TASK predicts that a Pb dopant on a Ba site (Pb_Ba) (4-fold site) in LiBa2ReN4 in P21/m (1 of 8 replaced) has a calculated width of the largest electronic gap close to EF of 2.851 eV and a calculated E_LUMO − E_HOMO of 2.851 eV.
HSE12s predicts that a Cd dopant on a Nb site (Cd_Nb) (site 2 of 2) in monoclinic NbTe2 in C2/m (1 of 9 replaced) has a density of electronic states g(E) within roughly 0.4 eV on either side of the Fermi level of 0.385 states/eV per atom.
GGA-PBEsol predicts that SrMnF6 in R-3m has a bulk elastic modulus of 62 GPa.
GGA-PBEsol gives InAg6Ga in P4/mmm a V/N of 17.1 Å^3/atom.